| crystal | symmetry | functional | excess of the least direct gap over the band gap by DD-r2SCANH [eV] |
|---|---|---|---|
| Y3InSe6 | Cmc21 | DD-r²SCANH with spin-orbit coupling | 0.22 |
| trigonal InSnAsO6 | P-31c | DD-r²SCANH with spin-orbit coupling | 0.13 |
| monoclinic Tl4TiS4 | P21/c | DD-r²SCANH with spin-orbit coupling | 0.03 |
| monoclinic Ca2La2NiO6(O2) | P21/c | DD-r²SCANH with spin-orbit coupling | 0.06 |
| LaTaO4 | I41/a | DD-r²SCANH with spin-orbit coupling | 0.14 |
| rhombohedral LiZnSnSbO6 | R3 | DD-r²SCANH with spin-orbit coupling | 0.08 |
| rhombohedral Ta2Fe3GaAs | R3m | DD-r²SCANH with spin-orbit coupling | 0.14 |
| orthorhombic RbLiHfS3 | Cmcm | DD-r²SCANH with spin-orbit coupling | 0.19 |
| tetragonal Sc2Si2O7 | P43212 | DD-r²SCANH | 0.05 |
| monoclinic KWO3F | P21/m | DD-r²SCANH with spin-orbit coupling | 0.00 |
| monoclinic Sr2SnGeS4 | Cm | DD-r²SCANH with spin-orbit coupling | 0.00 |
| Na5In2Ga3O10 | C2/m | DD-r²SCANH with spin-orbit coupling | 0.10 |
| Ca2AlAsO6 | P21/c | DD-r²SCANH with spin-orbit coupling | 0.00 |
| cubic RbNaTlGaF6 | F-43m | DD-r²SCANH with spin-orbit coupling | 0.06 |
| cubic GaBF4 | P213 | DD-r²SCANH with spin-orbit coupling | 0.00 |
| Rb2Zn3S4 | Ibam | DD-r²SCANH with spin-orbit coupling | 0.00 |